{"compound": "diamond cubic silicon", "system": "palladium substitutional, net magnetization 1 μB (q = +1), 0 μB (q = 0)", "method": "DD-r²SCAN", "remark": "the spin is unsure; other motions may carry the capture; the carrier changes its orbital on the way; such barriers missed their lab check, and real ones can be far lower", "Marcus capture barrier (electron capture at charge +1) [eV]": 0.60}
{"compound": "monoclinic HfO2", "space_group": "P21/c", "system": "Fe on Hf's site, net spin 5 μB at charge -1 and 4 μB at charge -2", "method": "HISS", "remark": "such barriers missed their lab check, and real ones can be far lower", "Marcus capture barrier (electron capture at charge -1) [eV]": 0.69}